{"formula": "Zr₃IrNi₂Zn₃", "sg": "P6̄2m, hexagonal", "case": "(101̄0)-oriented surface, 6.1 Å film", "xc": "DFT (r2SCAN)", "electronic DOS in a window of about ±0.2 eV centered on the Fermi energy [states/eV per atom]": 0.956}
{"formula": "Hf₃MnIr₂", "sg": "P4/mmm, tetragonal", "xc": "r2SCAN+rVV10", "electronic DOS in a window of about ±0.2 eV centered on the Fermi energy [states/eV per atom]": 0.382}
{"formula": "CoNi", "sg": "R3̄m, rhombohedral", "observed": "CoNi (Fm-3m): ordered moment = 1.8 μB (for Co, neutron diffraction)", "xc": "r2SCAN+rVV10", "electronic DOS in a window of about ±0.2 eV centered on the Fermi energy [states/eV per atom]": 0.969, "Fermi velocity averaged over the Fermi surface [10⁵ m/s]": 3.378, "electron spin polarization in an energy window around EF [%]": -72.16, "largest single-site spin moment (m_max) [μ_B]": 1.909}
{"formula": "InSn", "sg": "Pmmn", "case": "(001) surface, 6.7 Å film", "xc": "HISS", "electronic DOS in a window of about ±0.2 eV centered on the Fermi energy [states/eV per atom]": 0.310}
{"formula": "Mg₃Pt₂PdGa₃", "sg": "P6̄2m, hexagonal", "case": "(101̄0)-oriented surface, 18.1 Å film", "xc": "optPBE-vdW", "remark": "doubtful", "electronic DOS in a window of about ±0.2 eV centered on the Fermi energy [states/eV per atom]": 0.352}
{"formula": "Ti₃Pt₅", "sg": "P4/mmm, tetragonal", "case": "(110)-oriented surface, 11.7 Å film", "xc": "r2SCAN+SOC", "electronic DOS in a window of about ±0.2 eV centered on the Fermi energy [states/eV per atom]": 0.638}
{"formula": "Zr₄InSiC₂", "sg": "P6̄m2, hexagonal", "case": "(112̄0)-oriented surface, 5.0 Å film", "xc": "DFT (PBEsol)", "electronic DOS in a window of about ±0.2 eV centered on the Fermi energy [states/eV per atom]": 0.698}
{"formula": "LaPd₂Ga", "sg": "P6₃/mmc, hexagonal", "case": "(112̄0)-oriented surface, 11.0 Å film", "xc": "r2SCAN+SOC", "electronic DOS in a window of about ±0.2 eV centered on the Fermi energy [states/eV per atom]": 0.504}
{"formula": "Ta₄Co₅", "case": "film with its surfaces parallel to the (100) planes, about 12 Å thick ({110} on the underlying cubic axes), with Ru for the outermost Co", "xc": "rev-vdW-DF2", "electronic DOS in a window of about ±0.2 eV centered on the Fermi energy [states/eV per atom]": 0.879}
{"formula": "Pd₄Al", "sg": "P2₁3, cubic", "case": "(001)-oriented surface, 13.2 Å film", "xc": "DFT (PBEsol)", "electronic DOS in a window of about ±0.2 eV centered on the Fermi energy [states/eV per atom]": 0.612}
{"formula": "SrPt₂GaAl", "sg": "I4̄m2, tetragonal", "xc": "DFT (PBEsol)", "electronic DOS in a window of about ±0.2 eV centered on the Fermi energy [states/eV per atom]": 0.463, "Voigt–Reuss–Hill shear modulus [GPa]": 27.19, "VRH Young's modulus [GPa]": 74.99, "elastic constant C11 [GPa]": 125.2, "elastic constant C12 [GPa]": 83.61, "elastic constant C13 [GPa]": 93.50}
{"formula": "SrLaIr₂Ga₂", "sg": "P3̄m1, trigonal", "case": "(112̄0)-oriented surface, 6.4 Å film", "xc": "hybrid DFT (HSE06)", "electronic DOS in a window of about ±0.2 eV centered on the Fermi energy [states/eV per atom]": 0.487}
{"formula": "CrIr₂Pd", "sg": "R3̄m, rhombohedral", "xc": "hybrid DFT (HSE06)", "electronic DOS in a window of about ±0.2 eV centered on the Fermi energy [states/eV per atom]": 0.635, "Fermi velocity averaged over the Fermi surface [10⁵ m/s]": 6.321}
{"formula": "KRh2P2", "sg": "I4/mmm", "case": "(101) surface, 7.4 Å film", "xc": "r2SCAN+SOC", "electronic DOS in a window of about ±0.2 eV centered on the Fermi energy [states/eV per atom]": 0.661}
{"formula": "Co₃AuSn₂", "sg": "P3̄m1, trigonal", "case": "(101̄0)-oriented surface, 3.7 Å film", "xc": "r2SCAN+rVV10", "remark": "doubtful", "electronic DOS in a window of about ±0.2 eV centered on the Fermi energy [states/eV per atom]": 0.649}
{"formula": "Zr₂VC", "sg": "P6₃/mmc, hexagonal", "case": "(112̄0)-oriented surface, 6.4 Å film", "xc": "DFT (PBEsol)", "electronic DOS in a window of about ±0.2 eV centered on the Fermi energy [states/eV per atom]": 0.750, "largest single-site spin moment (m_max) [μ_B]": 0.000}
{"formula": "ZrTi4Ir", "sg": "C2/m", "case": "(010) surface, 4.5 Å film", "xc": "DFT (r2SCAN)", "electronic DOS in a window of about ±0.2 eV centered on the Fermi energy [states/eV per atom]": 1.363}
{"formula": "LuFe4Ge2", "case": "(100) film, about 10 Å thick, with Pb for the outermost Ge", "xc": "DFT (PBEsol)", "electronic DOS in a window of about ±0.2 eV centered on the Fermi energy [states/eV per atom]": 0.807, "electron spin polarization in an energy window around EF [%]": -8.69, "largest single-site spin moment (m_max) [μ_B]": 2.163}
{"formula": "BaNiGa₃", "sg": "I4mm, tetragonal", "case": "(100)-oriented surface, 11.0 Å film", "xc": "r2SCAN+rVV10", "electronic DOS in a window of about ±0.2 eV centered on the Fermi energy [states/eV per atom]": 0.655}
{"formula": "SrAuAg₂", "sg": "R3m, rhombohedral", "case": "(112̄0)-oriented surface, 7.0 Å film", "xc": "hybrid DFT (HSE06)", "electronic DOS in a window of about ±0.2 eV centered on the Fermi energy [states/eV per atom]": 0.256}
{"formula": "YZn₂Ga₂", "sg": "P4/nmm, tetragonal", "case": "(100)-oriented surface, 4.1 Å film", "xc": "hybrid DFT (HSE06)", "remark": "doubtful", "electronic DOS in a window of about ±0.2 eV centered on the Fermi energy [states/eV per atom]": 0.305}
{"formula": "SrCo₂PAs", "sg": "I4mm, tetragonal", "xc": "MGGAC", "electronic DOS in a window of about ±0.2 eV centered on the Fermi energy [states/eV per atom]": 0.529, "electron spin polarization in an energy window around EF [%]": 27.53, "largest single-site spin moment (m_max) [μ_B]": 0.624}
{"formula": "MgPtPd₄", "sg": "Cmmm, orthorhombic", "case": "(010)-oriented surface, 17.4 Å film", "xc": "r2SCAN+SOC", "electronic DOS in a window of about ±0.2 eV centered on the Fermi energy [states/eV per atom]": 1.009}
{"formula": "Mg4AgIn5", "sg": "P4/mmm", "case": "(110) surface, 6.8 Å film", "xc": "r2SCAN+SOC", "remark": "doubtful", "electronic DOS in a window of about ±0.2 eV centered on the Fermi energy [states/eV per atom]": 0.441}